Calculated properties

Crystal; Space group; System; Method; Remark; Result
β-Si3N4(0001) slab covered with 6.0 F/nm² and 6.0 NH/nm²; -; "etch step (*N)SiF3 + H(g) → *N• + SiHF3(g) (H• breaking the last Si-N back bond, from the Si side; once the site has reacted with 2 HF), 1.50 nm² cell"; HSE06-D3(BJ)//r2SCAN+rVV10; one edge is a state of the slab's back; lowest unoccupied level of the slab (after the step, with any gaseous product gone, relative to vacuum) -4.76 eV
hexagonal lanthanum sesquioxide; P-3m1; substitutional Sr on the La site neighboring H at an interstitial site, charge -1, spin 1/2, about Cs symmetry, nucleus: Sr with 7 O at 2.44 to 2.87 Å and 1 H at 2.71 Å, part of the defect, 2.71 Å from the atom with the most spin; HSE06; "this charge is never the stable one; the isotropic part lacks core polarization"; "principal ⁸⁷Sr hyperfine value (smallest in size) 3.22 MHz; principal ⁸⁷Sr hyperfine value (middle in size) 3.50 MHz; principal ⁸⁷Sr hyperfine value (largest in size) 3.54 MHz"
reactant complex of the gas-phase oxygen transfer Rh(hfac)(CO) + N2O → RhO(hfac)(CO) + N2; -; "singlet; hfac: hexafluoroacetylacetonate"; ωB97X-D3(BJ); -; "N-O distance (bond that the reaction breaks) 1.18 Å; N-O Mayer bond order (bond that the reaction breaks) 1.86; Rh-O distance (bond that the reaction forms) 4.29 Å; Rh-O Mayer bond order (bond that the reaction forms) 0.03"
B4 zinc monoxide; -; substitutional S on the O site neighboring a Zn vacancy defect, in its lowest form at each charge; r²SCAN; not checked against measurements; "transition level above valence band (+1/0) 0.28 eV; pressure coefficient of the transition level's height above the valence band (+1/0) -35 meV/GPa; pressure coefficient of the transition level's depth below the conduction band (+1/0) 45 meV/GPa"
a-InZnO (In:Zn = 2:1); -; "O atom (of a hydroxyl; neighbours In at 2.08 Å (which has 5 O), In at 2.10 Å (5 O); H at 0.997 Å; 1.0 Å from the defect) at interstitial H (charge +1; as a hydroxyl; nearest metals Zn at 2.5 Å, In at 2.6 Å, In at 2.7 Å, In at 3.1 Å and Zn at 3.1 Å), 1 eV broadening, energy scale calibrated to ZnO's measured peak"; r2SCAN with a full core hole; "such values missed their lab check; a learned potential made the glass; includes a lasting rearrangement of the glass"; "onset of the O K-edge absorption (where the cross-section reaches 0.25 Mb) 532.39 eV; centroid of the O K-edge absorption (over 528 to 548 eV) 539.60 eV; peak energy of the O K-edge absorption (1st of 2 peaks) 533.7 eV; peak energy of the O K-edge absorption (2nd of 2 peaks) 540.3 eV"
NH-terminated TiN(111) (1 ML of NH on the sites of the next N layer); -; "surface N atom (bonded to H and 3 Ti, and to Al of the adsorbate; 0.2 Å above the adsorbate-free surface's top heavy atom) beside the adsorbed product of the step N-H* + AlMe2(OiPr) → N-AlMe(OiPr)* + CH4, coverage 1.08 per nm²"; r2SCAN on r2SCAN+rVV10 geometries; "an idealized termination; the product may have lower forms"; "Bader charge of N (ground state) -1.70 e; Bader charge of N (with the core hole, counting its charge) -1.47 e"
gaseous SnCl(OH)2; -; name: chlorodihydroxotin; binary-encounter-Bethe (BEB) theory on Hartree-Fock orbitals with an ωB97M-V threshold; this method missed its lab check; peak total electron-impact ionization cross section 9.72 Å²
cristobalite-like germanium(IV) selenide; I-42d; substitutional B on the Se site; HSE06; a charge may not be stable; "zero phonon line (hole capture at charge -2) 2.01 eV; relaxation energy (hole capture at charge -2) 0.57 eV; emission peak if radiative (hole capture at charge -2) 1.43 eV; emission width at 300 K (hole capture at charge -2) 0.41 eV"
amorphous In-Ga-Zn oxide (In:Ga:Zn = 2:3:1); -; "O atom (bonded to 1 In and 2 Ga; 3.40 Å from the defect) at interstitial H (charge -1; as H on metal; nearest metals Ga at 1.7 Å, Zn at 1.8 Å, Ga at 2.7 Å, Ga at 3.1 Å and In at 3.2 Å)"; r²SCAN; "not checked against measurements; a learned potential made the glass; usually not the lowest form at this charge; without the cell's charged background, about 0.2 eV higher per unit of positive charge; with the core hole its sign may differ"; "initial-state O 1s binding-energy shift (relative to its element's mean in the defect-free film) 0.21 eV; initial-state O 1s binding-energy shift (relative to the same atom without the defect) -0.02 eV"
Al2O3 on As-terminated In0.5Ga0.5As(001); -; "As atom (bonded to 1 As at 2.47 Å, 1 Ga at 2.51 Å and 2 In at 2.65 to 2.68 Å; bonded to the added As; 6.8 Å into the In0.5Ga0.5As from the interface) at As on Ga's site with added H (charge +1; 8.8 Å into the In0.5Ga0.5As from the interface) in a stack"; HSE06; "one small model of the interface; the alloy is an ordered stand-in"; intrinsic-atomic-orbital (IAO) charge of As (ground state) -0.10 e
adatom-reconstructed clean Ge(111)-2×2; -; "reaction GeH3Cl(g) → GeH3* + Cl* (dissociative adsorption; GeH3 goes to the Ge rest atom and Cl to the Ge adatom) at an adatom and the nearest rest atom (bare Ge and bare Ge), 1.66 nm² cell"; HSE06-D3(BJ)//r2SCAN+rVV10; not checked against measurements; "adsorption energy before reaction (negative if bound) -0.52 eV; reaction energy (from the separated reactants to the product) -1.62 eV"
one Nb adatom at the triangular-microfaceted B step of the Cu(111) surface; -; -; transition-state theory on r2SCAN+rVV10; "this method missed its lab check on barriers; the adatom is metastable, as it's lower once it enters or rearranges the surface; functionals disagree on its spin"; "rate per path of hopping along the step's foot (25 °C) 1e+09 s⁻¹; rate per path of hopping along the step's foot (100 °C) 4.6e+09 s⁻¹; rate per path of hopping along the step's foot (250 °C) 2.6e+10 s⁻¹; rate per path of hopping along the step's foot (400 °C) 6.8e+10 s⁻¹"
Ru(0001), with a quarter layer of O in hcp hollows (2×2); -; "band of the antisymmetric deformation of CH3 bonded to N (mixed with the umbrella of CH3 bonded to N; the higher in wavenumber of 2 such; 15 modes per cell) at the reacting site after the step Ti(NMe2)4 → Ti(NMe2)3* + NMe2*, 1.0 nm² cell"; rev-vdW-DF2; "not checked against measurements; the product may have lower forms"; infrared intensity (per cell, field normal to the surface) 15 km/mol
Zn2SnO4 (P4122) with Ti replacing 6.25% of the Zn atoms, i.e. 1.5×10²¹ Ti atoms per cm³; -; periodic array of neutral dopants, site beside 6 O, at the undoped r2SCAN lattice, site symmetry 2, no spin-orbit coupling; LAK on r2SCAN geometries; not checked against measurements; "share of the conduction band edge on Ti 1.3 %; spin splitting of the conduction band edge (minority minus majority) 0.016 eV"
monoclinic HfO2; P21/c; F on O's site next to Zr on Hf's site, in its lowest form at each charge; r²SCAN; "the supercell may bias an open shell's anisotropy; not checked against measurements"; "lowest principal value of the elastic dipole (positive if it expands the crystal) (charge 0) -0.7 eV; middle principal value of the elastic dipole (positive if it expands the crystal) (charge 0) 3.2 eV; highest principal value of the elastic dipole (positive if it expands the crystal) (charge 0) 8.3 eV"
amorphous multicomponent oxide with In, Ga and Zn cations in a mole ratio of 5:1:3; -; O atom (bonded to 2 In, 1 Ga and 1 Zn at 1.92 to 2.20 Å), defect-free, quenched sample 6; r2SCAN with semicore states; "such values missed their lab check; a learned potential made the glass"; quadrupole coupling C_Q of ¹⁷O -1.73 MHz